First-principles data

Within a photodiode's simulation (drift-diffusion, with HSE06's gap and AMSET on r²SCAN's bands), orthorhombic As4 Rb5 Ta1 Tl2 (Pnma) (remark: for evenly absorbed light, since the calculation absorbs none) is found to have a photodiode cut-off frequency of 0.34 GHz and a saturation photocurrent per unit area of 131.8 A/cm².